SevenNet-0 (machine-learned potential) gives SiGeO4 [P63mc] (remark: doubtful: the cell and its end members may not have kept one structure) an energy of mixing from SiO2 and GeO2 in the P63/mmc structure of 2.124 meV/atom.